Simulation summary

Crystal	Symmetry	System	Functional	Result
D022 TaAl3	-	niobium at the tantalum position, 1-in-9 replacement	hybrid DFT (HSE06)	electronic DOS in a window of about ±0.4 eV centered on the Fermi energy 0.119 states/eV per atom
Ti3Nb2Al2C3	No. 160	-	DFT (r2SCAN)	electronic DOS in a window of about ±0.4 eV centered on the Fermi energy 0.331 states/eV per atom
Sr2CaPd3Sb4	No. 21	indium at the palladium position (8-fold site), 1-in-9 replacement	DFT-PBEsol	electronic DOS in a window of about ±0.4 eV centered on the Fermi energy 0.379 states/eV per atom
antiperovskite Sc3InN	-	carbon at the nitrogen position, 1-in-8 replacement	hybrid DFT (HSE06)	electronic DOS in a window of about ±0.4 eV centered on the Fermi energy 0.369 states/eV per atom
WTlO4	No. 65	-	DFT (r2SCAN)	electronic DOS in a window of about ±0.4 eV centered on the Fermi energy 0.284 states/eV per atom
MgNi4As2	No. 136	neutral arsenic vacancy defect, calculated in a cell of 28 atoms	v2-sregTM	electronic DOS in a window of about ±0.4 eV centered on the Fermi energy 0.638 states/eV per atom
Hf2TaMoSi2	No. 26	neutral molybdenum-on-hafnium antisite defect (9-fold site), calculated in a cell of 24 atoms	hybrid DFT (HSE06)	electronic DOS in a window of about ±0.4 eV centered on the Fermi energy 0.284 states/eV per atom
Fe6Pt3PdNi2	No. 123	-	DFT (r2SCAN)	electronic DOS in a window of about ±0.4 eV centered on the Fermi energy 0.635 states/eV per atom; near-E_F spin polarization -54.96 %; maximum local spin moment 3.129 μB
TiMo3Te8	No. 25	neutral fluorine at an interstitial site, calculated in a cell of 24 atoms	rVV10	electronic DOS in a window of about ±0.4 eV centered on the Fermi energy 0.394 states/eV per atom
C40 TaSi2	No. 181	-	r²SCAN+SOC	electronic DOS in a window of about ±0.4 eV centered on the Fermi energy 0.285 states/eV per atom
Mg2IrAl3	No. 194	neutral iridium-on-aluminum antisite defect, calculated in a cell of 36 atoms	DFT-PBEsol	electronic DOS in a window of about ±0.4 eV centered on the Fermi energy 0.402 states/eV per atom
W5MoNi2	No. 115	-	DFT-PBEsol	electronic DOS in a window of about ±0.4 eV centered on the Fermi energy 1.028 states/eV per atom; shear modulus (VRH average) 132.3 GPa; polycrystalline Young's modulus (Hill) 345.3 GPa; C11 578.8 GPa; C12 149.9 GPa; C13 153.0 GPa
FeCoB	No. 46	-	DFT (r2SCAN)	electronic DOS in a window of about ±0.4 eV centered on the Fermi energy 0.522 states/eV per atom; near-E_F spin polarization -53.73 %; maximum local spin moment 2.536 μB; ΔE_mix vs. I4/mcm Fe2B and I4/mcm Co2B -21.65 meV/atom
NbTi5O12	C2/m	neutral O vacancy (site 1 of 5), 36-atom cell	optPBE-vdW	electronic DOS in a window of about ±0.4 eV centered on the Fermi energy 0.467 states/eV per atom
SrCa8Pd6	No. 148	-	SCAN+rVV10	electronic DOS in a window of about ±0.4 eV centered on the Fermi energy 0.428 states/eV per atom
La6ZnBi2	P-62m	-	DFT-PBEsol	electronic DOS in a window of about ±0.4 eV centered on the Fermi energy 1.296 states/eV per atom